Calculated properties

formula, space group, method, remark, result
PaRuSn, F-43m, r²SCAN, the magnetic order is undecided, largest atomic moment 0.22 μB; magnetisation 0.11 T; size of the spin polarisation at Fermi level 26 %; lead of parallel spins over the best other order 2 meV per magnetic atom
InMo2S4, R-3m, r²SCAN, -, net moment 0.0 μB per atom
NaScRhH6, F-43m, linear response in r2SCAN, -, electron-phonon coupling λ 0.46
Gd2SnBr2, P-3m1, r2SCAN+rVV10, -, density 6.21 g/cm³; energy above competing phases 45 meV/atom; cohesive energy 4.50 eV/atom; states at Fermi level 0.06 per eV per atom
KCO3, P-1, GGA-PBEsol, -, density 2.07 g/cm³
Ga3O3(BO3), P6_3/m, G0W0 with spin-orbit coupling, -, theoretical band gap 6.0 eV
CuCdSb, F-43m, r2SCAN+rVV10, -, mean absorption of a small sphere in water from 700 to 1350 nm 5.0 μm² per μm³; mean absorption of a small sphere in water from 400 to 700 nm 7.1 μm² per μm³
TaNbO4, Cmmm, r2SCAN+rVV10, -, density 7.99 g/cm³; energy above competing phases 85 meV/atom; cohesive energy 7.25 eV/atom; states at Fermi level 0.44 per eV per atom
TaTeSe, C2/m, r²SCAN, -, root-mean-square Fermi velocity 3.50 10⁵ m/s; mean plasma frequency within the layers in r2SCAN 2.96 eV
Y3ScO6, Ia-3, r²SCAN, -, density 4.79 g/cm³; energy above competing phases 29 meV/atom; cohesive energy 7.19 eV/atom
TlSCl7, P3, r²SCAN, -, net moment 0.0 μB per atom
PdSb6P, R-3m, LDA, -, theoretical band gap 0.0 eV
Ac2O2Te, I4/mmm, an optimally tuned hybrid (PBE-based), -, tuned share of exact exchange at short range 35.4 %; spread of the Wannier function that it's tuned on 3.32 Å²
Tl2CdTe2, Cmc21, "r2SCAN, of the electrons alone, at long wavelengths", -, birefringence 0.188; refractive index 3.270
TlSnVO4, R3m, r2SCAN+rVV10, -, net moment 0.0 μB per atom
BiTeCl, P21/m, "r2SCAN, of the electrons alone", -, birefringence 0.673; refractive index 2.812